First-principles data

isolated slab with 5 metal-atom layers built from bulk ferroelectric Pca21 HfO2 in the (111) orientation, polarization along c, NH3 adsorbed on both sides, 3 per side per 45 Å² surface cell; r²SCAN+rVV10 (remark: not checked against measurements; sensitive to the arrangement of H; the k-mesh can miss a band edge); electron affinity (from the bulk band edge, polarization's positive face): -1.15 eV; electron affinity (from the bulk band edge, polarization's negative face): 0.44 eV
a free-standing (011) film of 5 cation layers cut from polar orthorhombic (Pca21) ZrO2, polar axis c, bare; HSE06 on r²SCAN+rVV10 geometries (remark: not checked against measurements; it may have no barrier to the lower form; only metastable; the k-mesh can miss a band edge); electron affinity (from the bulk band edge, polarization's positive face): 0.68 eV; electron affinity (from the bulk band edge, polarization's negative face): 2.11 eV
isolated slab with 8 metal-atom layers built from bulk ferroelectric Pca21 Hf0.5Zr0.5O2 in the (111) orientation, adsorbed OH⁻/H⁺ pairs at 1 per 45 Å² (anion on the positive face, cation on the negative), alternately stacked Hf and Zr planes, polar direction parallel to c; r²SCAN+rVV10 (remark: not checked against measurements; sensitive to the arrangement of H; the k-mesh can miss a band edge); electron affinity (from the bulk band edge, polarization's positive face): 2.54 eV; electron affinity (from the bulk band edge, polarization's negative face): 1.75 eV